Computed values

gas-phase dissociative electron attachment e⁻ + MoCpMe(CO)3 → MoCp(CO)3 + CH3⁻ / r²SCAN-D4//ωB97X-D3(BJ) (remark: not checked against measurements) / thermochemical threshold energy at 0 K: 1.86 eV
gaseous Nb(OMe)2⁻, triplet, anion of: dimethoxoniobium / ωB97X-D3(BJ) / zero-point energy: 2.230 eV
reaction 2 Zn(C2H5)2(g) + MoO2F2(g) → Mo(s) + 2 Zn(C2H5)F(g) + C2H4(g) + 2 CO(g) + 3 H2(g) / ωB97M(2) with measured sublimation enthalpies (remark: the same calculation in ωB97M-V missed its lab check) / reaction enthalpy at 298 K: 2.47 eV
alpha-quartz SiO2 [P3221], Zr on Si's site, charge 0, atom: O with 1 Si at 1.61 Å and 1 Zr at 1.94 Å, 1.9 Å from the defect / r²SCAN ΔSCF (remark: such values missed their lab check) / core-level O 1s binding-energy shift (relative to the perfect crystal): -1.06 eV / initial-state part of the O 1s shift (relative to the perfect crystal): -0.40 eV / final-state (screening) part of the O 1s shift (relative to the perfect crystal): -0.66 eV
gas-phase dissociation AlCl2(Me-amd)⁻ → AlCl(Me-amd) + Cl⁻, Me-amd: N,N'-dimethylacetamidinato / ωB97M-V//ωB97X-D3(BJ) (remark: not checked against measurements; the ion is at best metastable; a dipole-bound anion wouldn't show in this basis) / dissociation energy at 0 K: 1.76 eV
bare Rh(111), reaction TiCl3* → TiCl2* + Cl* (further dissociation; following TiCl4 → TiCl3* + Cl*; the grafted Ti is bonded to three Rh of the surface), 0.99 nm² cell / rev-vdW-DF2//r²SCAN+rVV10 (remark: not checked against measurements; its electronic state is in doubt; r2SCAN+rVV10's magnetism here may be an artefact) / activation barrier: 0.15 eV / reverse barrier: 0.01 eV
CCN* → C2* + N* on Ru(0001) / rev-vdW-DF2 (remark: this method missed its lab check) / activation barrier from the adsorbed reactant: 1.08 eV
β-Si3N4(0001) covered with Cl (6.0 nm⁻²) and NH (6.0 nm⁻²), reaction Cl* + aniline → NHPh* + HCl, 1.50 nm² of surface per supercell / optB88-vdW//r²SCAN+rVV10 (remark: not checked against measurements) / reaction energy (from the separated reactants to the adsorbed products): -0.05 eV / reaction energy (from the separated reactants to the separated products): 0.29 eV / reaction energy (from the separated reactants to the separated products, with the surface annealed): 0.18 eV / desorption energy of the gaseous product: 0.34 eV
bare W(110), (cyclopentadienyl)tris(dimethylamido)hafnium adsorbed on a full inhibitor layer of 2,2,6,6-tetramethyl-3,5-heptanedione (enol) (bound by Hthd → C11H19O2* + ½ H2; 1.3 per nm²), 1.48 nm² cell / transition-state theory on r²SCAN+rVV10 (remark: not checked against measurements; with estimated vibrations) / Arrhenius activation energy of molecular desorption (250 °C): 0.67 eV / log10 of the prefactor of molecular desorption in s⁻¹ (250 °C): 19.1 / log10 of the rate constant of molecular desorption in s⁻¹ (150 °C): 11.1 / log10 of the rate constant of molecular desorption in s⁻¹ (250 °C): 12.7
InAs [F-43m, #216], Mg replacing In at the coherent twin interface with (111) twin plane, rotational twin, charge state -1 / r²SCAN (remark: not checked against measurements) / segregation energy (on the site nearest the fault plane, negative if bound, from the side of the polar fault on which the guest's energy is lower): -0.004 eV
PtCd [P4/mmm, #123] / TASK (remark: not checked against measurements) / Fermi surface area summed over both spins: 26.7 Å⁻² / mean Fermi velocity: 13.2 ×10⁵ m/s / density of states at the Fermi level: 0.241 states/(eV atom)
cyclo[C(C)CCHCHCH] adsorbed on Ir(111) / optB88-vdW//rev-vdW-DF2 (remark: the same calculation in rev-vdW-DF2 missed its lab check) / formation energy (against CH4(g) and H2(g)): 6.71 eV